DFT results

r²SCAN+rVV10 run on one Ta atom on free-standing monolayer 1H-MoTe2 with O in place of one Te of the upper face, at its deepest site finished: r_min(Ta–Te) = 2.75 Å